Calculated properties

Compound	Symmetry	System	Theory	Remark	Result
Rh	Fm-3m	randomly placed Ti atoms on Rh sites, 12.0 per 100 lattice sites, atoms at rest, averaged over directions	r²SCAN + Kubo-Greenwood on PBEsol geometries	-	electrical resistivity in the T → 0 limit 35.7 uOhm cm; residual electrical resistivity normalized by defect concentration 3.0 μΩ cm per % of sites
Zn-Hf co-doped wurtzite GaN with 8.33% Zn and 8.33% Hf on the cation sites	-	(0001) monodomain film, in-plane biaxial strain +2%, a single quasi-random Ga₄₀Zn₄Hf₄N₄₈ configuration	LDA	not checked against measurements	elastic stiffness coefficient c11 (Voigt notation) 304 GPa; elastic stiffness coefficient c12 (Voigt notation) 115 GPa; elastic stiffness coefficient c13 (Voigt notation) 102 GPa; elastic stiffness coefficient c33 (Voigt notation) 302 GPa; elastic stiffness coefficient c44 (Voigt notation) 89 GPa
ordered In₀.₅Al₀.₅P	#115	Re atom occupying an Al lattice site (ReAl)	DD-RSH-CAM	spin-orbit coupling matters here, and is left out; less sure for a partly filled d or f shell	donor level (1+/0) above E_v 0.78 eV; donor level (1+/0) below E_c 1.60 eV; acceptor level (0/1-) above E_v 1.86 eV; acceptor level (0/1-) below E_c 0.51 eV
ordered Ga₀.₇₅Al₀.₂₅P	#215	Sr atom occupying a Ga lattice site (SrGa), ordered alloy	HSE06	not checked against measurements	upper limit of the stable charge-state range 0.00 e; lowest stable charge state -1 e
wurtzite-phase Al₀.₈₆Sc₀.₁₄N(0001) layer between two rhodium (111) contacts held at the same potential	-	thickness 8 cation planes, cation-ordered alloy (zigzag chains of the less abundant cation), fcc-Rh strained in plane to the ferroelectric, atomically sharp interfaces, monodomain	RPBE on r²SCAN+rVV10 geometries	the same calculation in r2SCAN+rVV10 missed its lab check; includes any change in the interface's bonding	ΔΦ_B for electrons (P away from electrode − P toward electrode) -0.10 eV
a Ge dangling bond (backed by three Ge) with added NH2 near the interface of GeO2 on Ge(001)	-	1.4 Å into the Ge from interface 2	r²SCAN	one site in one model; the passivant also bonds to other atoms; its depth differs with its charge; this method missed its lab check	d(N-H), q = 0 1.026 Å; ν̃_harm(N-H), charge state 0 3314 1/cm; anharmonic N–H stretch-mode frequency at charge state 0 3122 1/cm; harmonic ν(N-D) at q = 0 2422 1/cm; ν_anh(N-D), charge 0 2320 1/cm
zinc-blende ZnS	#216	interstitial H atom (Hᵢ), M_tot = 1 μ_B at q = 0, M_tot = 0 μ_B at q = -1	HSE06	one charge is never the lowest (negative U)	acceptor level (0/1-) above E_v 1.68 eV; acceptor level (0/1-) below E_c 1.70 eV
monoclinic ZrO₂(1̄11), initially bare, with O replaced by 2 Cl at 0.8 per nm²	-	recoil ejection of Cl from the surface, Cl knocked outward at 0° to the surface normal, starting 0.16 Å below the highest atom, 2 Cl-Zr bonds to the substrate, 1.33 nm² supercell at 0 K	r²SCAN molecular dynamics	not checked against measurements	outward kinetic energy of escaped chlorine (estimated, 6.549 eV recoil) 0.37 eV; outward kinetic energy of escaped chlorine (estimated, 7.969 eV recoil) 1.87 eV